SrCu in #62, substitutional La on the Sr site (LaSr) (7-fold site), substitution level 1/16 by HSEsol -> density of states within about 0.4 eV of the Fermi level 0.501 states/eV per atom